Within r2SCAN+rVV10, zirconium diselenide (ZrSe$_{2}$) [No. 186] is found to have an effective mass of electrons of 0.62 m0.
Within r2SCAN meta-GGA, Tl2Cu3(SeO3)6 [P-1] is found to have a NN Se–O separation of 1.70 angstrom, a NN Cu–O separation of 1.91 angstrom and a NN Tl–O separation of 2.22 angstrom.
CsYMnCl$_{6}$ [No. 149] was studied in r2SCAN+U+rVV10, where its zz component of the Mn electric-field-gradient tensor in its principal axis system equals -0.36 ×10²¹ V/m², its asymmetry parameter η of the Mn EFG tensor equals 0.00, its unsigned quadrupole coupling constant (QCC) of Mn equals 2.87 MHz, its highest nuclear quadrupole resonance frequency of manganese equals 0.860 MHz, its zz component of the Cl electric-field-gradient tensor in its principal axis system equals -4.47 ×10²¹ V/m² and its asymmetry parameter η of the Cl EFG tensor equals 0.60.
Within r2SCAN+rVV10, Tl$_{3}$LaSb$_{2}$Se$_{6}$ [No. 12] is found to have a distance to the convex hull of 12 meV atom⁻¹, a cohesive energy (E$_{coh}$) of 3.56 eV/atom, a theoretical density of 6.92 g cm⁻³ and a formation energy per atom including spin-orbit coupling of -0.760 eV/atom.
Within HSE06 hybrid DFT, Nd$_{2}$CoPtO$_{6}$ [No. 14] (remark: 4f moments left out) is found to have a magnitude of the largest Co magnetic moment within atomic spheres of 2.57 μB.
Within r2SCAN meta-GGA, Na2ZrMo3O12 [C2/c] is found to have a B/G ratio of 1.85, a longitudinal speed of sound of 4.55 km s⁻¹, a transverse acoustic velocity of 2.55 km s⁻¹, an average acoustic velocity of 2.84 km s⁻¹, a θ$_{Debye}$ of 364 K and a theoretical minimum κ$_{L}$ of 1.0 W/(m K).
FeNb$_{2}$S$_{4}$ [No. 164] was studied in r2SCAN+rVV10 (remark: metallic, and in good metals electrons carry most of the heat), where its B/G ratio equals 1.59, its longitudinal speed of sound equals 5.07 km s⁻¹, its transverse acoustic velocity equals 2.97 km s⁻¹, its average acoustic velocity equals 3.29 km s⁻¹, its θ$_{Debye}$ equals 382 K and its theoretical minimum κ$_{L}$ equals 0.93 W/(m K).
MgCuIn2 [Cmcm] was studied in r2SCAN meta-GGA, where its Cu 3d partial density of states at the Fermi level per eV per Cu atom equals 0.043, its In 5s partial density of states at the Fermi level per eV per In atom equals 0.066 and its In 5p partial density of states at the Fermi level per eV per In atom equals 0.27.
Ag$_{14}$AuGa [No. 38] was studied in r2SCAN meta-GGA, where its calculated electronic band gap equals 0.00 eV.
CsRbGeSeS$_{2}$ [No. 12] was studied in r2SCAN+rVV10, where its zz component of the Se electric-field-gradient tensor in its principal axis system equals 39.2 ×10²¹ V/m² and its asymmetry parameter η of the Se EFG tensor equals 0.09.
K$_{3}$H$_{5}$P$_{4}$O$_{14}$ [No. 15] was studied in r2SCAN meta-GGA, where its C$_{44}$ equals 15.9 GPa, its C$_{55}$ equals 25.3 GPa, its C$_{66}$ equals 10.1 GPa, its C$_{15}$ equals 11.7 GPa, its C$_{25}$ equals -6.6 GPa and its C$_{35}$ equals 2.7 GPa.
NaBaMnCl$_{6}$ [No. 5] was studied in r2SCAN+U+rVV10, where its N$_{v}$ at 300 K equals 6.7e+20 cm⁻³, its splitting between the top valence band and the next same-spin band equals 0.41 eV and its separation of the valence-band edges of the two spin channels equals 0.51 eV.